Simulation summary

formula & case & functional & energy relative to the unstrained structure [meV per atom] & mean in-plane stress σ$_∥$ (positive = tensile) [GPa] \\
\hline
15R-ZnS & -0.8% biaxial strain in the (0001) plane & PBEsol & 1.229 & -1.292 \\